First-principles data

## CoKRbF4 [P-1]
PBE+U results
E_f: -2.75 eV atom⁻¹

## ordered Hf0.5Ti0.5N [P4/mmm], under +1.2% shear between [100] and [001]
DFT-PBEsol results
D(E) averaged from about 0.2 eV below to about 0.2 eV above EF: 0.400 states/eV per atom
mean Fermi speed: 7.522 10⁵ m/s